Simulation summary

formula, symmetry, case, method, remark, Hf 4f core-electron binding energy shift (ΔCEBE) relative to the pristine lattice [eV]
HfSiO4, I41/amd, "substitutional Bi impurity at the Hf site, charge -1, atom: Hf with 8 O at 2.09 to 2.36 Å, 3.6 Å from the defect", HSE06 ΔSCF on r2SCAN geometries, "such values missed their lab check, which had only other elements; the frozen core may make Hf's shifts 10 to 20% too large", -0.36